Formula  Symmetry  System  Theory  Result  experiment
CuMg2Zr  P4/nmm, no. 129  (001) face  DFT-r2SCAN  work function 3.89 eV  -
KSTl  P21/m, no. 11  (10-1) face  r²SCAN+rVV10  surface energy 0.24 J/m2  -
Cd2NSb3Sn2  C2, no. 5  -  r²SCAN+rVV10  bulk modulus 55 GPa  -
orthorhombic palladium disulfide  Pbca, no. 61  neutral palladium vacancy (VPd), under palladium-rich conditions  r²SCAN+rVV10  formation energy 1.29 eV  -
takedaite (tricalcium diborate)  -  -  DFT-r2SCAN  theoretical band gap 5.67 eV  -
wurtzite gallium(III) arsenide  P63mc, no. 186  -  DFT-HSE06  theoretical band gap 1.29 eV  GaAs (F-43m): band gap = 1.43 eV (bulk)
Y4TeS2  Cmcm  -  DFT-r2SCAN  density 5.25 g/cm³; energy above competing phases 54 meV/atom; cohesive energy 5.23 eV/atom; states at Fermi level 0.51 per eV per atom  -
B4Nb3  Immm, no. 71  (001) face  RPA, on RPBE's structures  adsorption energy of CO in the RPA -2.57 eV  -